First-principles data

crystal, symmetry, functional, logarithmic volume derivative of the magnetic moment, incompressibility K [GPa]
beta-Sn5Ti6, -, DFT-r2SCAN, 6.58, 111
PtPd3Ni2, "C2/m, monoclinic", DFT-r2SCAN, 0.34, 188